Compound & Space group & Case & Method & Remark & net magnetization [μB per atom] \\
\hline
MnFeNi2 & C2/m & under uniaxial strain of +2% in the [100] direction, other dimensions fixed & PBEsol & not the ground state & 1.43 \\
B2 CoSi & - & P = 1.5 GPa & PBE & - & 0.32 \\
Cr2GeO5 & Cmc2_1 & - & PBE+U & - & 0.75 \\
Cd2FeClBr5 & P3m1 & - & rev-vdW-DF2+U & - & 0.44 \\
Gd3Ni8Al & P6_3/mmc & - & PBE+U & - & 1.76 \\
LuGdNi8B2 & P6/mmm & - & PBE+U & - & 0.59 \\
Ba2VGaO5 & Ima2 & - & r2SCAN & - & 0.00 \\
FeCoNi2 & Pmm2 & - & LDA & - & 1.35 \\
VBrCl & Cm & P = 2 GPa & LDA & - & 0.00 \\
Pt2MgCoO4 & P2/m & - & r2SCAN & - & 0.08 \\
MnPtS2 & C2/m & - & PBE & - & 0.00 \\
V2Se3Te & P3m1 & on the lattice of Ta2Se3Te & PBE+D3(BJ) & - & 0.29 \\
LiCuPO4 & R-3 & - & PBEsol & not the ground state & 0.00 \\
NiO & - & 2D slab & PBEsol & - & 0.53 \\
MnCoNi2 & F-43m & - & LDA & - & 1.40 \\
Mo6Fe4Co2B & Fd-3m & - & PBE & - & 0.08 \\
Mn3Co3Sn2 & P4mm & +0.75% uniaxial strain along [100] & PBEsol & not the ground state & 1.35 \\
CoAg & P-6m2 & - & r2SCAN & - & 0.88 \\
VFeBr6 & - & 2D slab, biaxially strained in plane by -0.8% & PBEsol & not the ground state; doubtful & 0.34 \\
MoNbTi2O8 & C2/m & P = 4 GPa & LDA+U & - & 0.19 \\
YMn2Al2 & Imma & - & PBE & - & 0.00 \\
rhombohedral FeF3 & - & +3% (0001) biaxial strain & r2SCAN & - & 0.00 \\
Mn3FeF10 & P2_1/c & - & PBE+U & - & 1.36 \\
Ba2BiVO6 & Pm & - & PBE & - & 0.04 \\